DFT results

1. Sc₆RuGa₂ [P-62m]: r2SCAN meta-GGA imaginary dielectric function ε2 (interband only) at 3 eV 13, imaginary dielectric function ε2 (interband only) at 5 eV 7.8
2. Cu4In [Imma]: r2SCAN meta-GGA imaginary dielectric function ε2 (interband only) at 0.5 eV 71, imaginary dielectric function ε2 (interband only) at 0.75 eV 32, imaginary dielectric function ε2 (interband only) at 1 eV 21, imaginary dielectric function ε2 (interband only) at 1.25 eV 11, imaginary dielectric function ε2 (interband only) at 1.5 eV 6.2, imaginary dielectric function ε2 (interband only) at 2 eV 6.6
3. HfPTe [Immm]: r2SCAN meta-GGA imaginary dielectric function ε2 (interband only) at 3 eV 11, imaginary dielectric function ε2 (interband only) at 5 eV 13
4. SrAg₄In₄ [I4/m]: r2SCAN meta-GGA imaginary dielectric function ε2 (interband only) at 3 eV 8.2, imaginary dielectric function ε2 (interband only) at 5 eV 2.9
5. Sc2MgAl [Fm-3m]: r2SCAN meta-GGA imaginary dielectric function ε2 (interband only) at 0.5 eV 10, imaginary dielectric function ε2 (interband only) at 0.75 eV 34, imaginary dielectric function ε2 (interband only) at 1 eV 21, imaginary dielectric function ε2 (interband only) at 1.25 eV 27, imaginary dielectric function ε2 (interband only) at 1.5 eV 31, imaginary dielectric function ε2 (interband only) at 2 eV 20
6. La₂Zn₂Sn₃ [Cmcm]: r2SCAN meta-GGA imaginary dielectric function ε2 (interband only) at 0.5 eV 66, imaginary dielectric function ε2 (interband only) at 0.75 eV 51, imaginary dielectric function ε2 (interband only) at 1 eV 38, imaginary dielectric function ε2 (interband only) at 1.25 eV 28, imaginary dielectric function ε2 (interband only) at 1.5 eV 24, imaginary dielectric function ε2 (interband only) at 2 eV 25
7. antiperovskite Nd₃InN [Pm-3m]: r2SCAN meta-GGA imaginary dielectric function ε2 (interband only) at 3 eV 11, imaginary dielectric function ε2 (interband only) at 5 eV 8.0
8. Ca₂Pd₄Ga₅ [Fmmm]: r2SCAN meta-GGA imaginary dielectric function ε2 (interband only) at 3 eV 9.1, imaginary dielectric function ε2 (interband only) at 5 eV 6.3
9. ScNi₄Cu₈ [I4/mmm]: r2SCAN meta-GGA imaginary dielectric function ε2 (interband only) at 0.5 eV 121, imaginary dielectric function ε2 (interband only) at 0.75 eV 56, imaginary dielectric function ε2 (interband only) at 1 eV 32, imaginary dielectric function ε2 (interband only) at 1.25 eV 29, imaginary dielectric function ε2 (interband only) at 1.5 eV 23, imaginary dielectric function ε2 (interband only) at 2 eV 21
10. CoNiPd₆ [P4/mmm]: r2SCAN meta-GGA imaginary dielectric function ε2 (interband only) at 3 eV 11, imaginary dielectric function ε2 (interband only) at 5 eV 5.1
11. VPd₆Pt₂ [Fmmm]: r2SCAN meta-GGA imaginary dielectric function ε2 (interband only) at 0.5 eV 103, imaginary dielectric function ε2 (interband only) at 0.75 eV 88, imaginary dielectric function ε2 (interband only) at 1 eV 93, imaginary dielectric function ε2 (interband only) at 1.25 eV 68, imaginary dielectric function ε2 (interband only) at 1.5 eV 51, imaginary dielectric function ε2 (interband only) at 2 eV 29
12. La6Ag5Al [Cmmm]: r2SCAN meta-GGA imaginary dielectric function ε2 (interband only) at 0.5 eV 72, imaginary dielectric function ε2 (interband only) at 0.75 eV 40, imaginary dielectric function ε2 (interband only) at 1 eV 27, imaginary dielectric function ε2 (interband only) at 1.25 eV 25, imaginary dielectric function ε2 (interband only) at 1.5 eV 21, imaginary dielectric function ε2 (interband only) at 2 eV 14
13. ScNb5Mo6 [Immm]: r2SCAN meta-GGA imaginary dielectric function ε2 (interband only) at 3 eV 20, imaginary dielectric function ε2 (interband only) at 5 eV 18
14. Y3Zn3Si2 [Cmcm]: r2SCAN meta-GGA imaginary dielectric function ε2 (interband only) at 0.5 eV 57, imaginary dielectric function ε2 (interband only) at 0.75 eV 30, imaginary dielectric function ε2 (interband only) at 1 eV 19, imaginary dielectric function ε2 (interband only) at 1.25 eV 21, imaginary dielectric function ε2 (interband only) at 1.5 eV 21, imaginary dielectric function ε2 (interband only) at 2 eV 18
15. LaRh₅Sb₂ [Immm]: r2SCAN meta-GGA imaginary dielectric function ε2 (interband only) at 3 eV 12, imaginary dielectric function ε2 (interband only) at 5 eV 6.8
16. Sr₂PtAl₇ [P-4m2]: r2SCAN meta-GGA imaginary dielectric function ε2 (interband only) at 0.5 eV 38, imaginary dielectric function ε2 (interband only) at 0.75 eV 36, imaginary dielectric function ε2 (interband only) at 1 eV 25, imaginary dielectric function ε2 (interband only) at 1.25 eV 19, imaginary dielectric function ε2 (interband only) at 1.5 eV 23, imaginary dielectric function ε2 (interband only) at 2 eV 28
17. HfIn₂ [Pnma]: r2SCAN meta-GGA imaginary dielectric function ε2 (interband only) at 0.5 eV 44, imaginary dielectric function ε2 (interband only) at 0.75 eV 29, imaginary dielectric function ε2 (interband only) at 1 eV 30, imaginary dielectric function ε2 (interband only) at 1.25 eV 26, imaginary dielectric function ε2 (interband only) at 1.5 eV 25, imaginary dielectric function ε2 (interband only) at 2 eV 24
18. Ba₂Pd₄AgSb₃ [P-4m2]: r2SCAN meta-GGA imaginary dielectric function ε2 (interband only) at 3 eV 7.8, imaginary dielectric function ε2 (interband only) at 5 eV 6.5
19. Sr2NiIrAl4 [Amm2]: r2SCAN meta-GGA imaginary dielectric function ε2 (interband only) at 0.5 eV 63, imaginary dielectric function ε2 (interband only) at 0.75 eV 45, imaginary dielectric function ε2 (interband only) at 1 eV 29, imaginary dielectric function ε2 (interband only) at 1.25 eV 22, imaginary dielectric function ε2 (interband only) at 1.5 eV 16, imaginary dielectric function ε2 (interband only) at 2 eV 9.7
20. In₂Rh₂O₇ [Fd-3m]: r2SCAN meta-GGA imaginary dielectric function ε2 (interband only) at 0.5 eV 20, imaginary dielectric function ε2 (interband only) at 0.75 eV 6.1, imaginary dielectric function ε2 (interband only) at 1 eV 3.5, imaginary dielectric function ε2 (interband only) at 1.25 eV 0.45, imaginary dielectric function ε2 (interband only) at 1.5 eV 0.60, imaginary dielectric function ε2 (interband only) at 2 eV 1.3
21. Y2ScZnC [P4/mmm]: r2SCAN meta-GGA imaginary dielectric function ε2 (interband only) at 3 eV 12, imaginary dielectric function ε2 (interband only) at 5 eV 5.8
22. Ca₃Ag₂InAl₆ [R-3m]: r2SCAN meta-GGA imaginary dielectric function ε2 (interband only) at 3 eV 12, imaginary dielectric function ε2 (interband only) at 5 eV 4.4
23. NaCu3Ru4O12 [Im-3]: r2SCAN+U imaginary dielectric function ε2 (interband only) at 3 eV 6.7, imaginary dielectric function ε2 (interband only) at 5 eV 6.6
24. LaNiRh [Imma]: r2SCAN meta-GGA imaginary dielectric function ε2 (interband only) at 3 eV 22, imaginary dielectric function ε2 (interband only) at 5 eV 9.1
25. Ta₄CuGe [I422]: r2SCAN meta-GGA imaginary dielectric function ε2 (interband only) at 3 eV 18, imaginary dielectric function ε2 (interband only) at 5 eV 9.8
26. SrMgIn [Pnma]: r2SCAN meta-GGA imaginary dielectric function ε2 (interband only) at 3 eV 10, imaginary dielectric function ε2 (interband only) at 5 eV 3.3
27. La₂AuZn₃ [Fmmm]: r2SCAN meta-GGA imaginary dielectric function ε2 (interband only) at 3 eV 6.1, imaginary dielectric function ε2 (interband only) at 5 eV 7.2
28. Ba₃Mg₂Ag₄Zn₂ [P-3m1]: r2SCAN meta-GGA imaginary dielectric function ε2 (interband only) at 0.5 eV 75, imaginary dielectric function ε2 (interband only) at 0.75 eV 38, imaginary dielectric function ε2 (interband only) at 1 eV 32, imaginary dielectric function ε2 (interband only) at 1.25 eV 25, imaginary dielectric function ε2 (interband only) at 1.5 eV 20, imaginary dielectric function ε2 (interband only) at 2 eV 11
29. Sc₄AuGaC₂ [P-6m2]: r2SCAN meta-GGA imaginary dielectric function ε2 (interband only) at 0.5 eV 42, imaginary dielectric function ε2 (interband only) at 0.75 eV 32, imaginary dielectric function ε2 (interband only) at 1 eV 19, imaginary dielectric function ε2 (interband only) at 1.25 eV 17, imaginary dielectric function ε2 (interband only) at 1.5 eV 12, imaginary dielectric function ε2 (interband only) at 2 eV 21
30. MgMnPt₂ [I4/mmm]: r2SCAN meta-GGA imaginary dielectric function ε2 (interband only) at 3 eV 13, imaginary dielectric function ε2 (interband only) at 5 eV 7.5
31. TaRhIrPd [Pmmm]: r2SCAN meta-GGA imaginary dielectric function ε2 (interband only) at 3 eV 33, imaginary dielectric function ε2 (interband only) at 5 eV 9.8
32. ordered Zr₃In₀.₅Ga₀.₅ [Pm-3]: r2SCAN meta-GGA imaginary dielectric function ε2 (interband only) at 3 eV 11, imaginary dielectric function ε2 (interband only) at 5 eV 7.6